| compound | system | functional | result |
|---|---|---|---|
| an isolated pair of neutral As and In atoms | lowest electronic state found, spin-unrestricted | scalar-relativistic r2SCAN | total spin squared ⟨S²⟩ at an interatomic distance of 1.3 Å 0.00; total spin squared ⟨S²⟩ at an interatomic distance of 1.4 Å 0.00; total spin squared ⟨S²⟩ at an interatomic distance of 1.5 Å 0.00; total spin squared ⟨S²⟩ at an interatomic distance of 1.6 Å 0.00; total spin squared ⟨S²⟩ at an interatomic distance of 1.8 Å 0.00; total spin squared ⟨S²⟩ at an interatomic distance of 2 Å 2.01 |
| an isolated pair of neutral S and Cu atoms | lowest electronic state found, spin-unrestricted | scalar-relativistic r2SCAN | total spin squared ⟨S²⟩ at an interatomic distance of 1.8 Å 0.76 |
| an isolated pair of neutral H and W atoms | lowest electronic state found, spin-unrestricted | scalar-relativistic r2SCAN | total spin squared ⟨S²⟩ at an interatomic distance of 0.07 Å 8.78; total spin squared ⟨S²⟩ at an interatomic distance of 0.1 Å 8.79; total spin squared ⟨S²⟩ at an interatomic distance of 0.125 Å 8.78; total spin squared ⟨S²⟩ at an interatomic distance of 0.15 Å 8.78; total spin squared ⟨S²⟩ at an interatomic distance of 0.2 Å 8.78; total spin squared ⟨S²⟩ at an interatomic distance of 0.25 Å 8.78 |
| isolated neutral Ba–Tl atom pair | lowest electronic state found, unrestricted calculation | scalar-relativistic r2SCAN | total spin squared ⟨S²⟩ at an interatomic distance of 0.4 Å 0.75; total spin squared ⟨S²⟩ at an interatomic distance of 0.45 Å 0.75; total spin squared ⟨S²⟩ at an interatomic distance of 0.5 Å 0.75; total spin squared ⟨S²⟩ at an interatomic distance of 0.6 Å 0.75; total spin squared ⟨S²⟩ at an interatomic distance of 0.7 Å 8.76; total spin squared ⟨S²⟩ at an interatomic distance of 0.8 Å 3.87 |
| isolated neutral Ni–Rb atom pair | lowest electronic state found, unrestricted calculation | scalar-relativistic r2SCAN | total spin squared ⟨S²⟩ at an interatomic distance of 0.6 Å 0.82; total spin squared ⟨S²⟩ at an interatomic distance of 0.7 Å 0.78; total spin squared ⟨S²⟩ at an interatomic distance of 0.8 Å 0.76; total spin squared ⟨S²⟩ at an interatomic distance of 0.9 Å 0.75; total spin squared ⟨S²⟩ at an interatomic distance of 1 Å 0.75; total spin squared ⟨S²⟩ at an interatomic distance of 1.1 Å 0.75 |
| isolated neutral Cr–Ta atom pair | lowest electronic state found, unrestricted calculation | scalar-relativistic r2SCAN | total spin squared ⟨S²⟩ at an interatomic distance of 0.3 Å 3.76; total spin squared ⟨S²⟩ at an interatomic distance of 0.35 Å 3.76; total spin squared ⟨S²⟩ at an interatomic distance of 0.4 Å 3.76; total spin squared ⟨S²⟩ at an interatomic distance of 0.45 Å 0.76; total spin squared ⟨S²⟩ at an interatomic distance of 0.5 Å 0.75; total spin squared ⟨S²⟩ at an interatomic distance of 0.6 Å 0.75 |
| isolated neutral Cd–Hf atom pair | lowest electronic state found, unrestricted calculation | scalar-relativistic r2SCAN | total spin squared ⟨S²⟩ at an interatomic distance of 0.4 Å 6.01; total spin squared ⟨S²⟩ at an interatomic distance of 0.45 Å 6.01; total spin squared ⟨S²⟩ at an interatomic distance of 0.5 Å 6.01; total spin squared ⟨S²⟩ at an interatomic distance of 0.6 Å 12; total spin squared ⟨S²⟩ at an interatomic distance of 0.7 Å 6.02; total spin squared ⟨S²⟩ at an interatomic distance of 0.8 Å 6.02 |
| isolated neutral Ni–Te atom pair | lowest electronic state found, unrestricted calculation | scalar-relativistic r2SCAN | total spin squared ⟨S²⟩ at an interatomic distance of 0.7 Å 0.00; total spin squared ⟨S²⟩ at an interatomic distance of 0.8 Å 0.00; total spin squared ⟨S²⟩ at an interatomic distance of 0.9 Å 0.00; total spin squared ⟨S²⟩ at an interatomic distance of 1 Å 0.00; total spin squared ⟨S²⟩ at an interatomic distance of 1.1 Å 0.00; total spin squared ⟨S²⟩ at an interatomic distance of 1.2 Å 2.01 |
| isolated neutral N–Lu atom pair | lowest electronic state found, unrestricted calculation | scalar-relativistic r2SCAN | total spin squared ⟨S²⟩ at an interatomic distance of 0.5 Å 2.01; total spin squared ⟨S²⟩ at an interatomic distance of 0.6 Å 2.00; total spin squared ⟨S²⟩ at an interatomic distance of 0.7 Å 2.00; total spin squared ⟨S²⟩ at an interatomic distance of 0.8 Å 0.00; total spin squared ⟨S²⟩ at an interatomic distance of 0.9 Å 0.00; total spin squared ⟨S²⟩ at an interatomic distance of 1 Å 0.38 |
| isolated neutral Cs–Tl atom pair | lowest electronic state found, unrestricted calculation | scalar-relativistic r2SCAN | total spin squared ⟨S²⟩ at an interatomic distance of 0.9 Å 2.02; total spin squared ⟨S²⟩ at an interatomic distance of 1 Å 2.02; total spin squared ⟨S²⟩ at an interatomic distance of 1.1 Å 2.02; total spin squared ⟨S²⟩ at an interatomic distance of 1.2 Å 2.02; total spin squared ⟨S²⟩ at an interatomic distance of 1.3 Å 2.02; total spin squared ⟨S²⟩ at an interatomic distance of 1.4 Å 2.01 |
| isolated neutral Li–Cr atom pair | lowest electronic state found, unrestricted calculation | scalar-relativistic r2SCAN | total spin squared ⟨S²⟩ at an interatomic distance of 0.07 Å 3.75; total spin squared ⟨S²⟩ at an interatomic distance of 0.1 Å 3.75; total spin squared ⟨S²⟩ at an interatomic distance of 0.125 Å 3.75; total spin squared ⟨S²⟩ at an interatomic distance of 0.15 Å 3.75; total spin squared ⟨S²⟩ at an interatomic distance of 0.2 Å 3.75; total spin squared ⟨S²⟩ at an interatomic distance of 0.25 Å 3.75 |
| an isolated pair of neutral S and Tl atoms | lowest electronic state found, spin-unrestricted | scalar-relativistic r2SCAN | total spin squared ⟨S²⟩ at an interatomic distance of 0.3 Å 3.75; total spin squared ⟨S²⟩ at an interatomic distance of 0.35 Å 3.75; total spin squared ⟨S²⟩ at an interatomic distance of 0.4 Å 3.76; total spin squared ⟨S²⟩ at an interatomic distance of 0.45 Å 0.76; total spin squared ⟨S²⟩ at an interatomic distance of 0.5 Å 0.82; total spin squared ⟨S²⟩ at an interatomic distance of 0.6 Å 0.75 |
| an isolated pair of neutral C and V atoms | lowest electronic state found, spin-unrestricted | scalar-relativistic r2SCAN | total spin squared ⟨S²⟩ at an interatomic distance of 0.8 Å 3.76; total spin squared ⟨S²⟩ at an interatomic distance of 0.9 Å 3.76; total spin squared ⟨S²⟩ at an interatomic distance of 1 Å 0.94; total spin squared ⟨S²⟩ at an interatomic distance of 1.1 Å 0.86; total spin squared ⟨S²⟩ at an interatomic distance of 1.2 Å 0.87; total spin squared ⟨S²⟩ at an interatomic distance of 1.3 Å 0.92 |
| isolated neutral Sc–Ba atom pair | lowest electronic state found, unrestricted calculation | scalar-relativistic r2SCAN | total spin squared ⟨S²⟩ at an interatomic distance of 0.25 Å 0.76; total spin squared ⟨S²⟩ at an interatomic distance of 0.3 Å 0.90; total spin squared ⟨S²⟩ at an interatomic distance of 0.35 Å 3.76; total spin squared ⟨S²⟩ at an interatomic distance of 0.4 Å 1.76; total spin squared ⟨S²⟩ at an interatomic distance of 0.45 Å 3.76; total spin squared ⟨S²⟩ at an interatomic distance of 0.5 Å 3.75 |
| isolated neutral Kr–Pt atom pair | lowest electronic state found, unrestricted calculation | scalar-relativistic r2SCAN | total spin squared ⟨S²⟩ at an interatomic distance of 0.35 Å 6.11; total spin squared ⟨S²⟩ at an interatomic distance of 0.4 Å 2.02; total spin squared ⟨S²⟩ at an interatomic distance of 0.45 Å 0.00; total spin squared ⟨S²⟩ at an interatomic distance of 0.5 Å 0.00; total spin squared ⟨S²⟩ at an interatomic distance of 0.6 Å 0.00; total spin squared ⟨S²⟩ at an interatomic distance of 0.7 Å 0.08 |
| isolated neutral Cr–Rb atom pair | lowest electronic state found, unrestricted calculation | scalar-relativistic r2SCAN | total spin squared ⟨S²⟩ at an interatomic distance of 0.25 Å 0.76; total spin squared ⟨S²⟩ at an interatomic distance of 0.3 Å 0.75; total spin squared ⟨S²⟩ at an interatomic distance of 0.35 Å 3.76; total spin squared ⟨S²⟩ at an interatomic distance of 0.4 Å 3.76; total spin squared ⟨S²⟩ at an interatomic distance of 0.45 Å 3.76; total spin squared ⟨S²⟩ at an interatomic distance of 0.5 Å 3.76 |
| isolated neutral V–Fe atom pair | lowest electronic state found, unrestricted calculation | scalar-relativistic r2SCAN | total spin squared ⟨S²⟩ at an interatomic distance of 1.1 Å 0.76; total spin squared ⟨S²⟩ at an interatomic distance of 1.2 Å 0.76; total spin squared ⟨S²⟩ at an interatomic distance of 1.3 Å 0.77; total spin squared ⟨S²⟩ at an interatomic distance of 1.4 Å 0.90; total spin squared ⟨S²⟩ at an interatomic distance of 1.5 Å 0.98; total spin squared ⟨S²⟩ at an interatomic distance of 1.6 Å 1.59 |
| isolated neutral Si–Ti atom pair | lowest electronic state found, unrestricted calculation | scalar-relativistic r2SCAN | total spin squared ⟨S²⟩ at an interatomic distance of 1 Å 2.07; total spin squared ⟨S²⟩ at an interatomic distance of 1.1 Å 2.01; total spin squared ⟨S²⟩ at an interatomic distance of 1.2 Å 2.01; total spin squared ⟨S²⟩ at an interatomic distance of 1.3 Å 2.01; total spin squared ⟨S²⟩ at an interatomic distance of 1.4 Å 2.01; total spin squared ⟨S²⟩ at an interatomic distance of 1.5 Å 2.01 |
| an isolated pair of neutral Re and Hg atoms | lowest electronic state found, spin-unrestricted | scalar-relativistic r2SCAN | total spin squared ⟨S²⟩ at an interatomic distance of 1.6 Å 3.77; total spin squared ⟨S²⟩ at an interatomic distance of 1.8 Å 3.95; total spin squared ⟨S²⟩ at an interatomic distance of 2 Å 8.86; total spin squared ⟨S²⟩ at an interatomic distance of 2.2 Å 8.79; total spin squared ⟨S²⟩ at an interatomic distance of 2.4 Å 8.79; total spin squared ⟨S²⟩ at an interatomic distance of 2.6 Å 8.79 |
| an isolated pair of neutral Al atoms | lowest electronic state found, spin-unrestricted | scalar-relativistic r2SCAN | total spin squared ⟨S²⟩ at an interatomic distance of 1.4 Å 2.02; total spin squared ⟨S²⟩ at an interatomic distance of 1.5 Å 2.02; total spin squared ⟨S²⟩ at an interatomic distance of 1.6 Å 2.02; total spin squared ⟨S²⟩ at an interatomic distance of 1.8 Å 2.02; total spin squared ⟨S²⟩ at an interatomic distance of 2 Å 2.02; total spin squared ⟨S²⟩ at an interatomic distance of 2.2 Å 2.02 |
| isolated neutral Br–Te atom pair | lowest electronic state found, unrestricted calculation | scalar-relativistic r2SCAN | total spin squared ⟨S²⟩ at an interatomic distance of 1.3 Å 0.76; total spin squared ⟨S²⟩ at an interatomic distance of 1.4 Å 0.76; total spin squared ⟨S²⟩ at an interatomic distance of 1.5 Å 0.76; total spin squared ⟨S²⟩ at an interatomic distance of 1.6 Å 0.76; total spin squared ⟨S²⟩ at an interatomic distance of 1.8 Å 0.76; total spin squared ⟨S²⟩ at an interatomic distance of 2 Å 0.76 |
| an isolated pair of neutral Fe and Ag atoms | lowest electronic state found, spin-unrestricted | scalar-relativistic r2SCAN | total spin squared ⟨S²⟩ at an interatomic distance of 2.2 Å 4.04 |
| isolated neutral Ar–Pd atom pair | lowest electronic state found, unrestricted calculation | scalar-relativistic r2SCAN | total spin squared ⟨S²⟩ at an interatomic distance of 0.25 Å 2.01; total spin squared ⟨S²⟩ at an interatomic distance of 0.3 Å 2.01; total spin squared ⟨S²⟩ at an interatomic distance of 0.35 Å 2.15; total spin squared ⟨S²⟩ at an interatomic distance of 0.4 Å 0.00; total spin squared ⟨S²⟩ at an interatomic distance of 0.45 Å 0.00; total spin squared ⟨S²⟩ at an interatomic distance of 0.5 Å 0.00 |
| isolated neutral Sc–Tl atom pair | lowest electronic state found, unrestricted calculation | scalar-relativistic r2SCAN | total spin squared ⟨S²⟩ at an interatomic distance of 1.3 Å 6.01; total spin squared ⟨S²⟩ at an interatomic distance of 1.4 Å 6.01; total spin squared ⟨S²⟩ at an interatomic distance of 1.5 Å 6.01; total spin squared ⟨S²⟩ at an interatomic distance of 1.6 Å 6.01; total spin squared ⟨S²⟩ at an interatomic distance of 1.8 Å 2.04; total spin squared ⟨S²⟩ at an interatomic distance of 2 Å 2.09 |
| an isolated pair of neutral B and Mn atoms | lowest electronic state found, spin-unrestricted | scalar-relativistic r2SCAN | total spin squared ⟨S²⟩ at an interatomic distance of 1.4 Å 2.63; total spin squared ⟨S²⟩ at an interatomic distance of 1.5 Å 6.23; total spin squared ⟨S²⟩ at an interatomic distance of 1.6 Å 6.40 |
| isolated neutral Rh–I atom pair | lowest electronic state found, unrestricted calculation | scalar-relativistic r2SCAN | total spin squared ⟨S²⟩ at an interatomic distance of 1.4 Å 2.01; total spin squared ⟨S²⟩ at an interatomic distance of 1.5 Å 2.01; total spin squared ⟨S²⟩ at an interatomic distance of 1.6 Å 2.01; total spin squared ⟨S²⟩ at an interatomic distance of 1.8 Å 2.01; total spin squared ⟨S²⟩ at an interatomic distance of 2 Å 2.01; total spin squared ⟨S²⟩ at an interatomic distance of 2.2 Å 2.01 |
| an isolated pair of neutral Mg and Sc atoms | lowest electronic state found, spin-unrestricted | scalar-relativistic r2SCAN | total spin squared ⟨S²⟩ at an interatomic distance of 0.45 Å 0.75; total spin squared ⟨S²⟩ at an interatomic distance of 0.5 Å 0.75; total spin squared ⟨S²⟩ at an interatomic distance of 0.6 Å 0.75; total spin squared ⟨S²⟩ at an interatomic distance of 0.7 Å 0.75; total spin squared ⟨S²⟩ at an interatomic distance of 0.8 Å 0.76; total spin squared ⟨S²⟩ at an interatomic distance of 0.9 Å 3.84 |
| isolated neutral Al–K atom pair | lowest electronic state found, unrestricted calculation | scalar-relativistic r2SCAN | total spin squared ⟨S²⟩ at an interatomic distance of 0.125 Å 0.00; total spin squared ⟨S²⟩ at an interatomic distance of 0.15 Å 2.00; total spin squared ⟨S²⟩ at an interatomic distance of 0.2 Å 0.00; total spin squared ⟨S²⟩ at an interatomic distance of 0.25 Å 0.00; total spin squared ⟨S²⟩ at an interatomic distance of 0.3 Å 0.00; total spin squared ⟨S²⟩ at an interatomic distance of 0.35 Å 0.00 |
| an isolated pair of neutral Mn and Bi atoms | lowest electronic state found, spin-unrestricted | scalar-relativistic r2SCAN | total spin squared ⟨S²⟩ at an interatomic distance of 0.8 Å 2.02; total spin squared ⟨S²⟩ at an interatomic distance of 0.9 Å 2.01; total spin squared ⟨S²⟩ at an interatomic distance of 1 Å 2.00; total spin squared ⟨S²⟩ at an interatomic distance of 1.1 Å 2.01; total spin squared ⟨S²⟩ at an interatomic distance of 1.2 Å 6.02; total spin squared ⟨S²⟩ at an interatomic distance of 1.3 Å 6.02 |
| isolated neutral Co–Mo atom pair | lowest electronic state found, unrestricted calculation | scalar-relativistic r2SCAN | total spin squared ⟨S²⟩ at an interatomic distance of 2 Å 5.13 |
| isolated neutral P–Cu atom pair | lowest electronic state found, unrestricted calculation | scalar-relativistic r2SCAN | total spin squared ⟨S²⟩ at an interatomic distance of 1.8 Å 2.01; total spin squared ⟨S²⟩ at an interatomic distance of 2 Å 2.01 |
| isolated neutral Cu–Re atom pair | lowest electronic state found, unrestricted calculation | scalar-relativistic r2SCAN | total spin squared ⟨S²⟩ at an interatomic distance of 1.4 Å 6.01; total spin squared ⟨S²⟩ at an interatomic distance of 1.5 Å 6.06; total spin squared ⟨S²⟩ at an interatomic distance of 1.6 Å 6.07; total spin squared ⟨S²⟩ at an interatomic distance of 1.8 Å 12.03; total spin squared ⟨S²⟩ at an interatomic distance of 2 Å 12.04; total spin squared ⟨S²⟩ at an interatomic distance of 2.2 Å 12.05 |